iron platinum phosphide (FePt₅P) (P4/mmm) was studied in r²SCAN, where its bulk modulus B equals 241 GPa. Within r²SCAN, intermetallic ThScZn₂Ga₂ (P-3m1) is found to have a Re(ε) at 633 nm of -1.5 and an imaginary relative permittivity (2nk) at 633 nm of 24. rubidium americium sulfide (RbAmS₄) (P4/nbm) was studied in r2SCAN+rVV10, where its charge-current spin polarization P_j equals 100 %. CaRe2O8 (P-3m1) was studied in r2SCAN+SOC, where its valence-band spin splitting Δ_v equals 0.00 meV, its valence-band spin-splitting coefficient α equals 0.00 eV Å, its conduction-band spin splitting equals 0.00 meV and its spin-splitting parameter α of the conduction band equals 0.00 eV Å. C₁₃H₈Br₃CuN₂O (Pc) was studied in r2SCAN+rVV10, where its density-of-states mass of conduction electrons equals 3.9 m0, its effective density of states at the conduction band edge at 300 K equals 1.9e+20 per cm³, its CB1–CB2 separation equals 0.00 eV, its hole effective mass m_p* equals 6.9 m0, its effective hole mass for density of states calculations equals 8.8 m0 and its hole effective density of states (Nv) at 300 K equals 6.5e+20 per cm³. Ca2TeI2 (P-3m1) was studied in HSE06, where its theoretical electronic band gap equals 3.3 eV. Within r²SCAN, copper aluminum silicide (Cu₈Al₂Si) (C2/m) is found to have a stiffness matrix element C46 of 8.3 GPa. Within r2SCAN+rVV10, intermetallic LaIn₂Bi (P4/mmm) is found to have a Re(ε) at 633 nm of -15 and an imaginary relative permittivity (2nk) at 633 nm of 16.